First-principles data

hybrid DFT (HSE06) gives orthorhombic Ta-Ru compound TaRu (#65) (remark: doubtful: it includes the strain energy of another functional's geometry) a formation energy of -0.5 eV per atom.
rev-vdW-DF2 gives ZrNbSn2Te8 (Pm) a formation energy of -0.4 eV per atom.